At the r²SCAN level, Ti₄GeSbN₂ (#187) shows a unscreened plasma energy of free electrons of 4.76 eV, a least unscreened plasma energy over polarisations of 3.12 eV, a lowest plasmon of 16.60 eV, a plasmonic quality −ε1/ε2 at 633 nm of 0.05, a sunlight absorbed by an opaque piece of 40 % and a daylight through a 10 nm film of 23 %.
According to r²SCAN, V₂CaB₆ (#71) has an elastic constant (C11) of 464 GPa, an elastic constant (C12) of 88.6 GPa, an elastic constant (C13) of 71.2 GPa, an elastic constant (C22) of 354 GPa, an elastic constant (C23) of 156 GPa and an elastic constant (C33) of 424 GPa.
At the r²SCAN level, Co₂PrAs₂ (#139) shows a reflectance (450 nm) of 40 %, a reflectance (550 nm) of 43 %, a reflectance (633 nm) of 46 % and a reflectance (650 nm) of 47 %.
According to r²SCAN, Pt₈Sr₂Ge (#38) has an interband ε2 (0.5 eV) of 89, an interband ε2 (0.75 eV) of 52, an interband ε2 (1 eV) of 38, an interband ε2 (1.25 eV) of 36, an interband ε2 (1.5 eV) of 29 and an interband ε2 (2 eV) of 23.